Simulation summary

* Sn3NiO4, two-dimensional structure: HSE06 (remark: doubtful) ionization potential (IP) 5.82 eV
* NiCoMoSi6 in I4mm, no. 107, (100) face, film thickness 7.3 Å: PBE N(E) within ~0.2 eV of EF 0.486 states/eV per atom
* Ca3Zn3B2N6 in I4mm: PBEsol (remark: doubtful: it includes the strain energy of another functional's geometry) formation energy -0.79 eV per atom
* copper zinc germanium selenide (Cu₂ZnGeSe₄) in I-4, tetragonal, substitutional B on the Zn site, 1/4 substitution: PBE+rVV10L (remark: doubtful: it includes the strain energy of another functional's geometry) energy of substitution 2.27 eV